DFT results

Q: What does DFT (LDA) give for the (110) surface of BSbO4 in I41/amd (4.4 Å film) (remark: doubtful: it includes the strain energy of another functional's geometry)?
A: The surface energy is 1.56 J/m².

Q: What does DFT (r2SCAN) give for the (110) surface plane of SiO<sub>2</sub> (silicon dioxide) in C222<sub>1</sub>, #20 (t<sub>film</sub> = 4.3 Å)?
A: The surface energy is 0.65 J/m².
In the lab, SiO2 (amorphous) shows a mean surface energy of 0.27 J/m² (surface enthalpy).

Q: What does PBE+D3(BJ) give for the (110) surface of zinc-blende AlAs in F-43m (16.2 Å film)?
A: The surface energy is 0.96 J/m².

Task: estimate the DFT (PBEsol) result for the (11-20) surface of RuCoCu2 in P3m1 (7.7 Å film).
Answer: surface energy 2.46 J/m²

Q: What does SevenNet-0 (machine-learned potential) give for the (110) Ba3 P2 S1 Zn1 surface in P4/mmm, #123 (t<sub>film</sub> = 16.5 Å)?
A: The surface energy is 0.27 J/m².

Task: estimate the PET-MAD-S 1.6+D3(BJ) (machine-learned potential) result for the (010) surface plane of NaBiS<sub>2</sub> (sodium bismuth sulfide) in Fdd2, #43 (t<sub>film</sub> = 8.7 Å).
Answer: surface energy 0.45 J/m²

Task: estimate the DFT (PBEsol) result for the (010) Cs2 Hf1 S3 surface in P2<sub>1</sub>/m, #11 (t<sub>film</sub> = 7.7 Å).
Answer: surface energy 0.17 J/m²

Task: estimate the MACE-MPA-0 (machine-learned potential) result for the (11-20) Cd2 S5 Zn3 surface in R3m, #160 (t<sub>film</sub> = 3.9 Å).
Answer: surface energy 0.25 J/m²

Q: What does LDA (VWN) give for the (110) CsCl-type SrCd surface (t<sub>film</sub> = 16.9 Å) (remark: doubtful: it includes the strain energy of another functional's geometry)?
A: The surface energy is 0.65 J/m².

Q: What does DFT (r2SCAN) give for the (100) Al3 Co2 surface in C2/m, #12 (t<sub>film</sub> = 3.7 Å) (remark: doubtful: it includes the strain energy of another functional's geometry)?
A: The surface energy is 1.45 J/m².

Q: What does CHGNet 0.3.0 (machine-learned potential) give for the (100) O5 Ti4 surface in I4/m, #87 (t<sub>film</sub> = 6.6 Å)?
A: The surface energy is 0.54 J/m².

Q: What does DFT (PBE) give for the (11-20) surface of GaAlAs2 in P3m1 (6.1 Å film)?
A: The surface energy is 0.60 J/m².

Q: What does DFT (PBEsol) give for the (11-20) C2 Si1 Zr1 surface in P3m1, #156 (t<sub>film</sub> = 6.6 Å)?
A: The surface energy is 1.36 J/m².

Task: estimate the EAM (force field) result for the (111) surface of L12 AuPd3 in Pm-3m (9.1 Å film).
Answer: surface energy 1.36 J/m²

Q: What does PET-OMat-S (machine-learned potential) give for the (111) Cu3Au-type ZrIr<sub>3</sub> surface (t<sub>film</sub> = 6.9 Å)?
A: The surface energy is 2.19 J/m².

Q: What does WC give for the (010) Ge2 Pd1 Pt1 surface in Pmc2<sub>1</sub>, #26 (t<sub>film</sub> = 6.3 Å) (remark: doubtful: it includes the strain energy of another functional's geometry)?
A: The surface energy is 1.84 J/m².

Task: estimate the PBE+D4 result for the (10-11) hexagonal close-packed zinc surface (t<sub>film</sub> = 8.3 Å) (remark: doubtful: it includes the strain energy of another functional's geometry).
Answer: surface energy 0.99 J/m²
When Zn (P63/mmc) is measured, the mean surface energy is 0.83 J/m² (at melting point).

Q: What does DFT (LDA) give for the (110) Al2 Ru1 surface in Fm-3m, #225 (t<sub>film</sub> = 10.2 Å)?
A: The surface energy is 1.72 J/m².

Task: estimate the PET-OMat-S (machine-learned potential) result for the (11-20) surface of Cd3Se2Te in P3m1 (6.7 Å film).
Answer: surface energy 0.24 J/m²

Q: What does SevenNet-l3i5 (machine-learned potential) give for the (100) Cu2 Ge2 La1 surface in I4/mmm, #139 (t<sub>film</sub> = 8.5 Å)?
A: The surface energy is 1.11 J/m².

Q: What does SCAN give for the (110) chalcopyrite lithium indium telluride surface (t<sub>film</sub> = 11.5 Å) (remark: doubtful: it includes the strain energy of another functional's geometry)?
A: The surface energy is 0.34 J/m².

Task: estimate the PBE+D3(BJ) result for the (100) surface of Al5P4As in I-4 (4.4 Å film) (remark: doubtful: it includes the strain energy of another functional's geometry).
Answer: surface energy 1.40 J/m²

Q: What does vdW-DF-cx give for the (11-20) rhombohedral LN surface in R3c, #161 (t<sub>film</sub> = 10.3 Å) (remark: doubtful: it includes the strain energy of another functional's geometry)?
A: The surface energy is 1.26 J/m².

Q: What does LDA (VWN) give for the (001) FeB-type titanium monosilicide surface (t<sub>film</sub> = 9.9 Å) (remark: doubtful: it includes the strain energy of another functional's geometry)?
A: The surface energy is 2.85 J/m².

Q: What does SCAN give for the (11-20) As1 In2 Sb1 surface in P3m1, #156 (t<sub>film</sub> = 8.9 Å) (remark: doubtful: it includes the strain energy of another functional's geometry)?
A: The surface energy is 0.39 J/m².

Task: estimate the rev-vdW-DF2 result for the (010) surface of ZrTiNbN3 in Imm2 (4.4 Å film) (remark: doubtful: it includes the strain energy of another functional's geometry).
Answer: surface energy 1.57 J/m²

Q: What does DFT (PBE) give for the (100) rutile titania surface in P4<sub>2</sub>/mnm, #136 (t<sub>film</sub> = 7.0 Å)?
A: The surface energy is 0.72 J/m².
As measured, TiO2 (rutile, P42/mnm) has a mean surface energy of 2.2 J/m² (anhydrous surface).

Task: estimate the RPBE result for the (001) surface of rock-salt HfN in Fm-3m (13.6 Å film) (remark: doubtful: it includes the strain energy of another functional's geometry).
Answer: surface energy 1.34 J/m²

Q: What does MACE-MPA-0 (machine-learned potential) give for the (001) surface of W2MoSi6 in C222 (6.6 Å film)?
A: The surface energy is 1.79 J/m².

Q: What does DFT (PBE) give for the (111) surface of Co3Fe in Pm-3m (4.0 Å film) (remark: doubtful: it includes the strain energy of another functional's geometry)?
A: The surface energy is 2.19 J/m².

Q: What does PET-OMat-S (machine-learned potential) give for the (010) surface of CuInSeS in Cc (8.0 Å film)?
A: The surface energy is 0.35 J/m².

Q: What does DFT (PBEsol) give for the (010) Ge1 O6 Te2 surface in P2<sub>1</sub>/c, #14 (t<sub>film</sub> = 13.7 Å)?
A: The surface energy is 0.80 J/m².